DFT results

## CrIr [P$\bar{6}$m2, no. 187]
r2SCAN+rVV10 results
density of states within about 0.2 eV of the Fermi level: 0.842 states/eV per atom
mean Fermi velocity: 4.279 10⁵ m/s

## BiSF, O substituting for S in a sheet, 8.33% O doping
r²SCAN results
remark: doubtful
ionization energy: 7.28 eV

## MgCd$_3$SeTe$_3$ [R3m, no. 160], neutral Cd self-interstitial, simulation box of 32 atoms
r²SCAN results
largest shift of a host atom: 0.161 Å

## Nb2Pd [Fmmm]
GGA-PBEsol results
density of states within about 0.2 eV of the Fermi level: 0.712 states/eV per atom
mean Fermi velocity: 5.101 10⁵ m/s

## Sc$_5$Pd$_4$Zn [P4/mmm, no. 123], neutral Sc-on-Zn antisite defect, 40-atom simulation cell, with respect to the elemental phases
r2SCAN+SOC results
remark: doubtful: it includes the strain energy of another functional's geometry
defect formation energy: 1.83 eV

## VPO4F [C2/c], Fe substituting for V, 1 in 4
HSE06 results
calculated gap between filled and empty levels: 1.344 eV
net spin moment of the cell: 7 μB
largest spin moment on one atom: 4.308 μB

## W$_3$MoC$_4$ (11$\bar{2}$0) surface [P$\bar{6}$m2, no. 187], 5.8 Å thick
HSE06 results
calculated band gap: 0.00 eV

## Pu$_2$O$_2$S [P$\bar{3}$m1, no. 164], neutral H at an interstitial site, simulation box of 30 atoms
TM results
net spin moment of the cell: 59 μB
largest spin moment on one atom: 4.886 μB

## TlCdSb (010) surface [Pnma, no. 62], 9.9 Å thick
vdW-DF-C09 results
electron affinity: 3.67 eV

## Sc$_2$S$_3$ (10$\bar{1}$0) surface [R$\bar{3}$c, no. 167], 3.7 Å thick
r²SCAN results
surface energy: 0.51 J/m2

## Fe$_5$Al$_4$Si [P4/mmm, no. 123]
SevenNet-0 (machine-learned potential) results
volume: 11.6 Å³/atom

## ScTaAu$_8$ [P4/m, no. 83]
MACE-MPA-0 (machine-learned potential) results
volume: 17.8 Å³/atom

## chalcopyrite CdSiAs$_2$ [I$\bar{4}$2d, no. 122], Cl substituting for As, 1 out of 16
optPBE-vdW results
remark: doubtful: it includes the strain energy of another functional's geometry
substitution energy: 0.02 eV

## orthorhombic TlO$_4$Cl (001) surface, 3.7 Å thick
GGA-PBEsol results
electron affinity: 2.71 eV

## InGaPAs [R3m], neutral P vacancy (site 2 of 4), 48-atom cell
r²SCAN results
remark: doubtful: the moment doesn't fit the electron count, so bands are partly filled on this k-mesh
net spin moment of the cell: 0.875 μB
largest spin moment on one atom: 0.096 μB

## CaYZn$_{10}$ [Pmmm, no. 47], neutral Zn vacancy defect (site 2 of 5), 24-atom simulation cell, with respect to the elemental phases
MACE-MPA-0 (machine-learned potential) results
defect formation energy: 0.89 eV